Relaxed structures from a DFT study of CH2CHCHCH2 adsorbed on Ir(100)

They can include metastable forms and reference structures, such as a clean host or a free molecule. Learned potentials proposed many of the starting structures, and made any amorphous part.

A slab (C4H6Ir80), relaxed in rev-vdW-DF2 with the first 48 atoms held:
90
Lattice="10.9144 0 0 0 10.9144 0 0 0 22.5" pbc="T T F"
Ir 0 0 6
Ir 2.729 0 6
Ir 5.457 0 6
Ir 8.186 0 6
Ir 0 2.729 6
Ir 2.729 2.729 6
Ir 5.457 2.729 6
Ir 8.186 2.729 6
Ir 0 5.457 6
Ir 2.729 5.457 6
Ir 5.457 5.457 6
Ir 8.186 5.457 6
Ir 0 8.186 6
Ir 2.729 8.186 6
Ir 5.457 8.186 6
Ir 8.186 8.186 6
Ir 1.364 1.364 7.929
Ir 4.093 1.364 7.929
Ir 6.822 1.364 7.929
Ir 9.55 1.364 7.929
Ir 1.364 4.093 7.929
Ir 4.093 4.093 7.929
Ir 6.822 4.093 7.929
Ir 9.55 4.093 7.929
Ir 1.364 6.822 7.929
Ir 4.093 6.822 7.929
Ir 6.822 6.822 7.929
Ir 9.55 6.822 7.929
Ir 1.364 9.55 7.929
Ir 4.093 9.55 7.929
Ir 6.822 9.55 7.929
Ir 9.55 9.55 7.929
Ir 0 0 9.859
Ir 2.729 0 9.859
Ir 5.457 0 9.859
Ir 8.186 0 9.859
Ir 0 2.729 9.859
Ir 2.729 2.729 9.859
Ir 5.457 2.729 9.859
Ir 8.186 2.729 9.859
Ir 0 5.457 9.859
Ir 2.729 5.457 9.859
Ir 5.457 5.457 9.859
Ir 8.186 5.457 9.859
Ir 0 8.186 9.859
Ir 2.729 8.186 9.859
Ir 5.457 8.186 9.859
Ir 8.186 8.186 9.859
Ir 1.361 1.364 11.813
Ir 4.093 1.365 11.81
Ir 6.829 1.363 11.809
Ir 9.551 1.363 11.813
Ir 1.363 4.095 11.825
Ir 4.084 4.096 11.825
Ir 6.825 4.09 11.807
Ir 9.551 4.086 11.808
Ir 1.371 6.819 11.841
Ir 4.091 6.824 11.841
Ir 6.818 6.831 11.826
Ir 9.549 6.821 11.81
Ir 1.381 9.533 11.838
Ir 4.095 9.543 11.841
Ir 6.819 9.551 11.826
Ir 9.55 9.553 11.813
Ir 2.727 0.03 13.636
Ir 5.464 0.025 13.635
Ir 8.189 0.002 13.638
Ir 10.913 0.001 13.64
Ir 2.727 2.717 13.639
Ir 5.461 2.724 13.633
Ir 8.187 2.728 13.636
Ir 10.913 2.726 13.638
Ir 5.483 5.432 13.619
Ir 8.191 5.453 13.633
Ir 10.889 5.45 13.635
Ir 8.196 8.187 13.639
Ir 10.884 8.187 13.636
Ir 2.732 5.444 13.699
Ir 5.469 8.182 13.699
Ir 2.705 8.209 13.753
C 2.864 5.827 15.788
C 2.615 7.275 15.838
C 5.072 8.054 15.787
C 3.622 8.29 15.838
H 3.859 5.513 16.131
H 5.393 7.062 16.132
H 1.62 7.582 16.175
H 3.306 9.281 16.181
H 2.077 5.233 16.267
H 5.659 8.846 16.267

A slab (C4H6Ir80), relaxed in rev-vdW-DF2 with the first 48 atoms held:
90
Lattice="10.9144 0 0 0 10.9144 0 0 0 22.5" pbc="T T F"
Ir 0 0 6
Ir 2.729 0 6
Ir 5.457 0 6
Ir 8.186 0 6
Ir 0 2.729 6
Ir 2.729 2.729 6
Ir 5.457 2.729 6
Ir 8.186 2.729 6
Ir 0 5.457 6
Ir 2.729 5.457 6
Ir 5.457 5.457 6
Ir 8.186 5.457 6
Ir 0 8.186 6
Ir 2.729 8.186 6
Ir 5.457 8.186 6
Ir 8.186 8.186 6
Ir 1.364 1.364 7.929
Ir 4.093 1.364 7.929
Ir 6.822 1.364 7.929
Ir 9.55 1.364 7.929
Ir 1.364 4.093 7.929
Ir 4.093 4.093 7.929
Ir 6.822 4.093 7.929
Ir 9.55 4.093 7.929
Ir 1.364 6.822 7.929
Ir 4.093 6.822 7.929
Ir 6.822 6.822 7.929
Ir 9.55 6.822 7.929
Ir 1.364 9.55 7.929
Ir 4.093 9.55 7.929
Ir 6.822 9.55 7.929
Ir 9.55 9.55 7.929
Ir 0 0 9.859
Ir 2.729 0 9.859
Ir 5.457 0 9.859
Ir 8.186 0 9.859
Ir 0 2.729 9.859
Ir 2.729 2.729 9.859
Ir 5.457 2.729 9.859
Ir 8.186 2.729 9.859
Ir 0 5.457 9.859
Ir 2.729 5.457 9.859
Ir 5.457 5.457 9.859
Ir 8.186 5.457 9.859
Ir 0 8.186 9.859
Ir 2.729 8.186 9.859
Ir 5.457 8.186 9.859
Ir 8.186 8.186 9.859
Ir 1.365 1.366 11.817
Ir 4.091 1.361 11.828
Ir 6.816 1.364 11.823
Ir 9.55 1.362 11.827
Ir 1.365 4.093 11.814
Ir 4.084 4.093 11.809
Ir 6.816 4.093 11.808
Ir 9.557 4.093 11.809
Ir 1.365 6.82 11.817
Ir 4.091 6.825 11.828
Ir 6.816 6.822 11.823
Ir 9.55 6.824 11.827
Ir 1.359 9.55 11.817
Ir 4.095 9.55 11.829
Ir 6.832 9.55 11.817
Ir 9.542 9.55 11.85
Ir 0.014 0.004 13.646
Ir 2.714 0.001 13.644
Ir 0.003 2.731 13.638
Ir 2.729 2.73 13.639
Ir 5.451 2.745 13.638
Ir 8.187 2.749 13.628
Ir 5.451 5.44 13.638
Ir 8.187 5.437 13.628
Ir 0.003 5.455 13.638
Ir 2.729 5.456 13.639
Ir 0.013 8.182 13.646
Ir 2.714 8.185 13.644
Ir 8.175 0.033 13.689
Ir 5.472 8.2 13.682
Ir 8.175 8.153 13.689
Ir 5.472 10.9 13.682
C 7.492 0.081 15.719
C 7.492 8.105 15.719
C 6.18 8.805 15.676
C 6.18 10.295 15.676
H 7.396 1.124 16.041
H 7.396 7.061 16.04
H 5.372 8.359 16.276
H 8.293 8.609 16.28
H 8.293 10.491 16.28
H 5.372 10.741 16.275

A slab (C4H6Ir80), relaxed in rev-vdW-DF2 with the first 48 atoms held:
90
Lattice="10.9144 0 0 0 10.9144 0 0 0 22.5" pbc="T T F"
Ir 0 0 6
Ir 2.729 0 6
Ir 5.457 0 6
Ir 8.186 0 6
Ir 0 2.729 6
Ir 2.729 2.729 6
Ir 5.457 2.729 6
Ir 8.186 2.729 6
Ir 0 5.457 6
Ir 2.729 5.457 6
Ir 5.457 5.457 6
Ir 8.186 5.457 6
Ir 0 8.186 6
Ir 2.729 8.186 6
Ir 5.457 8.186 6
Ir 8.186 8.186 6
Ir 1.364 1.364 7.929
Ir 4.093 1.364 7.929
Ir 6.822 1.364 7.929
Ir 9.55 1.364 7.929
Ir 1.364 4.093 7.929
Ir 4.093 4.093 7.929
Ir 6.822 4.093 7.929
Ir 9.55 4.093 7.929
Ir 1.364 6.822 7.929
Ir 4.093 6.822 7.929
Ir 6.822 6.822 7.929
Ir 9.55 6.822 7.929
Ir 1.364 9.55 7.929
Ir 4.093 9.55 7.929
Ir 6.822 9.55 7.929
Ir 9.55 9.55 7.929
Ir 0 0 9.859
Ir 2.729 0 9.859
Ir 5.457 0 9.859
Ir 8.186 0 9.859
Ir 0 2.729 9.859
Ir 2.729 2.729 9.859
Ir 5.457 2.729 9.859
Ir 8.186 2.729 9.859
Ir 0 5.457 9.859
Ir 2.729 5.457 9.859
Ir 5.457 5.457 9.859
Ir 8.186 5.457 9.859
Ir 0 8.186 9.859
Ir 2.729 8.186 9.859
Ir 5.457 8.186 9.859
Ir 8.186 8.186 9.859
Ir 1.365 1.361 11.813
Ir 4.11 1.381 11.838
Ir 6.824 1.371 11.841
Ir 9.548 1.363 11.825
Ir 1.364 4.093 11.81
Ir 4.1 4.095 11.841
Ir 6.82 4.09 11.841
Ir 9.547 4.084 11.825
Ir 1.366 6.828 11.809
Ir 4.092 6.819 11.826
Ir 6.813 6.818 11.826
Ir 9.553 6.825 11.807
Ir 6.822 9.549 11.81
Ir 1.365 9.551 11.813
Ir 4.09 9.55 11.813
Ir 9.557 9.551 11.808
Ir 0.011 2.727 13.639
Ir 2.699 2.727 13.636
Ir 0.005 5.461 13.633
Ir 2.704 5.464 13.636
Ir 8.211 5.482 13.619
Ir 0.001 8.187 13.636
Ir 2.727 8.189 13.638
Ir 5.456 8.196 13.639
Ir 8.19 8.191 13.633
Ir 0.003 10.913 13.638
Ir 2.727 10.913 13.64
Ir 5.456 10.884 13.636
Ir 8.193 10.889 13.635
Ir 8.199 2.731 13.699
Ir 5.461 5.468 13.7
Ir 5.434 2.705 13.752
C 6.368 2.61 15.838
C 7.816 2.853 15.789
C 5.356 3.62 15.838
C 5.597 5.069 15.787
H 8.135 3.845 16.135
H 6.592 5.387 16.129
H 6.056 1.616 16.171
H 4.365 3.307 16.179
H 8.408 2.061 16.264
H 4.809 5.659 16.27

A slab (C4H6Ir80), relaxed in rev-vdW-DF2 with the first 48 atoms held:
90
Lattice="10.9144 0 0 0 10.9144 0 0 0 22.5" pbc="T T F"
Ir 0 0 6
Ir 2.729 0 6
Ir 5.457 0 6
Ir 8.186 0 6
Ir 0 2.729 6
Ir 2.729 2.729 6
Ir 5.457 2.729 6
Ir 8.186 2.729 6
Ir 0 5.457 6
Ir 2.729 5.457 6
Ir 5.457 5.457 6
Ir 8.186 5.457 6
Ir 0 8.186 6
Ir 2.729 8.186 6
Ir 5.457 8.186 6
Ir 8.186 8.186 6
Ir 1.364 1.364 7.929
Ir 4.093 1.364 7.929
Ir 6.822 1.364 7.929
Ir 9.55 1.364 7.929
Ir 1.364 4.093 7.929
Ir 4.093 4.093 7.929
Ir 6.822 4.093 7.929
Ir 9.55 4.093 7.929
Ir 1.364 6.822 7.929
Ir 4.093 6.822 7.929
Ir 6.822 6.822 7.929
Ir 9.55 6.822 7.929
Ir 1.364 9.55 7.929
Ir 4.093 9.55 7.929
Ir 6.822 9.55 7.929
Ir 9.55 9.55 7.929
Ir 0 0 9.859
Ir 2.729 0 9.859
Ir 5.457 0 9.859
Ir 8.186 0 9.859
Ir 0 2.729 9.859
Ir 2.729 2.729 9.859
Ir 5.457 2.729 9.859
Ir 8.186 2.729 9.859
Ir 0 5.457 9.859
Ir 2.729 5.457 9.859
Ir 5.457 5.457 9.859
Ir 8.186 5.457 9.859
Ir 0 8.186 9.859
Ir 2.729 8.186 9.859
Ir 5.457 8.186 9.859
Ir 8.186 8.186 9.859
Ir 1.359 1.37 11.807
Ir 4.096 1.359 11.814
Ir 6.825 1.354 11.828
Ir 9.535 1.351 11.835
Ir 1.364 4.093 11.81
Ir 4.09 4.098 11.81
Ir 6.822 4.093 11.813
Ir 9.553 4.088 11.81
Ir 1.37 6.816 11.807
Ir 4.108 6.835 11.835
Ir 6.818 6.832 11.828
Ir 9.547 6.826 11.814
Ir 1.364 9.55 11.807
Ir 4.096 9.55 11.824
Ir 9.547 9.55 11.824
Ir 6.821 9.55 11.852
Ir 2.711 0.004 13.632
Ir 0.005 2.733 13.636
Ir 2.725 2.732 13.637
Ir 5.453 2.739 13.633
Ir 8.185 2.751 13.635
Ir 5.458 5.435 13.635
Ir 8.19 5.447 13.633
Ir 0.004 5.454 13.637
Ir 2.723 5.453 13.636
Ir 0.018 8.182 13.632
Ir 2.707 8.188 13.631
Ir 0.022 10.913 13.631
Ir 5.406 0.06 13.666
Ir 8.237 8.125 13.666
Ir 8.211 0.039 13.757
Ir 5.433 8.147 13.757
C 6.093 9.457 15.556
C 7.553 9.644 15.553
H 8.15 8.743 15.827
H 5.496 10.356 15.833
C 8.154 0.006 15.87
C 5.495 8.178 15.869
H 7.496 0.79 16.258
H 6.154 7.394 16.254
H 4.495 8.185 16.31
H 9.154 10.91 16.309

A slab (C4H6Ir80), relaxed in rev-vdW-DF2 with the first 48 atoms held:
90
Lattice="10.9144 0 0 0 10.9144 0 0 0 22.5" pbc="T T F"
Ir 0 0 6
Ir 2.729 0 6
Ir 5.457 0 6
Ir 8.186 0 6
Ir 0 2.729 6
Ir 2.729 2.729 6
Ir 5.457 2.729 6
Ir 8.186 2.729 6
Ir 0 5.457 6
Ir 2.729 5.457 6
Ir 5.457 5.457 6
Ir 8.186 5.457 6
Ir 0 8.186 6
Ir 2.729 8.186 6
Ir 5.457 8.186 6
Ir 8.186 8.186 6
Ir 1.364 1.364 7.929
Ir 4.093 1.364 7.929
Ir 6.822 1.364 7.929
Ir 9.55 1.364 7.929
Ir 1.364 4.093 7.929
Ir 4.093 4.093 7.929
Ir 6.822 4.093 7.929
Ir 9.55 4.093 7.929
Ir 1.364 6.822 7.929
Ir 4.093 6.822 7.929
Ir 6.822 6.822 7.929
Ir 9.55 6.822 7.929
Ir 1.364 9.55 7.929
Ir 4.093 9.55 7.929
Ir 6.822 9.55 7.929
Ir 9.55 9.55 7.929
Ir 0 0 9.859
Ir 2.729 0 9.859
Ir 5.457 0 9.859
Ir 8.186 0 9.859
Ir 0 2.729 9.859
Ir 2.729 2.729 9.859
Ir 5.457 2.729 9.859
Ir 8.186 2.729 9.859
Ir 0 5.457 9.859
Ir 2.729 5.457 9.859
Ir 5.457 5.457 9.859
Ir 8.186 5.457 9.859
Ir 0 8.186 9.859
Ir 2.729 8.186 9.859
Ir 5.457 8.186 9.859
Ir 8.186 8.186 9.859
Ir 4.076 1.348 11.838
Ir 1.362 1.358 11.841
Ir 6.821 1.367 11.813
Ir 9.553 1.365 11.825
Ir 1.364 4.094 11.81
Ir 4.096 4.093 11.813
Ir 6.82 4.092 11.813
Ir 9.543 4.092 11.808
Ir 1.373 6.825 11.826
Ir 4.094 6.824 11.826
Ir 6.82 6.815 11.809
Ir 9.547 6.819 11.807
Ir 4.086 9.547 11.841
Ir 1.366 9.553 11.841
Ir 6.822 9.55 11.81
Ir 9.553 9.559 11.825
Ir 5.487 0.001 13.636
Ir 8.175 0.001 13.639
Ir 5.458 2.73 13.64
Ir 8.183 2.73 13.638
Ir 2.73 2.759 13.636
Ir 10.907 2.754 13.635
Ir 2.73 5.447 13.639
Ir 5.459 5.455 13.638
Ir 8.185 5.456 13.636
Ir 10.91 5.452 13.633
Ir 5.482 8.179 13.635
Ir 8.181 8.182 13.633
Ir 10.889 8.161 13.619
Ir 2.725 8.175 13.7
Ir 10.901 10.911 13.699
Ir 2.752 0.024 13.753
C 1.822 0.116 15.837
C 2.592 8.57 15.788
C 2.833 10.02 15.837
C 0.373 10.787 15.788
H 1.599 8.252 16.131
H 0.056 9.794 16.133
H 2.134 1.109 16.174
H 3.825 10.332 16.179
H 10.697 0.664 16.266
H 3.383 7.981 16.269
